Computed values

At the r²SCAN+rVV10 level, BeZn2HgTe4 [#111] shows a hydrogenic acceptor ionization energy EA of 28.7 meV, an effective Bohr radius of a hydrogenic acceptor of 20.5 Å and a total (electronic + ionic) dielectric constant ε0 for screening of a point charge of 12.0.

According to r2SCAN, SnLi2GeS4 [#8] has a hydrogenic acceptor ionization energy EA of 74.9 meV, an effective Bohr radius of a hydrogenic acceptor of 5.6 Å, a hydrogenic donor binding energy of 33.4 meV, an aB* of a hydrogen-like donor of 11.6 Å and a total (electronic + ionic) dielectric constant ε0 for screening of a point charge of 18.7.

At the r2SCAN level, Na3TeF [#221] shows a hydrogenic acceptor ionization energy EA of 352.73 meV, an effective Bohr radius of a hydrogenic acceptor of 2.4 Å, a hydrogenic donor binding energy of 55.83 meV, an aB* of a hydrogen-like donor of 14.2 Å and a total (electronic + ionic) dielectric constant ε0 for screening of a point charge of 9.3.

At the r²SCAN+rVV10 level, Tl8TiO6 [R-3] shows a hydrogenic acceptor ionization energy EA of 7.6 meV, an effective Bohr radius of a hydrogenic acceptor of 22.3 Å, a hydrogenic donor binding energy of 8.8 meV, an aB* of a hydrogen-like donor of 19.0 Å and a total (electronic + ionic) dielectric constant ε0 for screening of a point charge of 42.9.

At the r²SCAN+rVV10 level, Pb2Li2TeSe2 [#166] shows a hydrogenic acceptor ionization energy EA of 3.1 meV, an effective Bohr radius of a hydrogenic acceptor of 52.5 Å, a hydrogenic donor binding energy of 4.2 meV, an aB* of a hydrogen-like donor of 36.5 Å and a total (electronic + ionic) dielectric constant ε0 for screening of a point charge of 44.3.

At the r2SCAN level, CuY2NaSe4 [#63] shows a hydrogenic acceptor ionization energy EA of 59.6 meV, an effective Bohr radius of a hydrogenic acceptor of 6.6 Å, a hydrogenic donor binding energy of 77.2 meV, an aB* of a hydrogen-like donor of 5.1 Å and a total (electronic + ionic) dielectric constant ε0 for screening of a point charge of 18.4.

At the r2SCAN level, NaK3Ge4O6 [#146] shows a hydrogenic acceptor ionization energy EA of 62.4 meV, an effective Bohr radius of a hydrogenic acceptor of 11.9 Å and a total (electronic + ionic) dielectric constant ε0 for screening of a point charge of 9.8.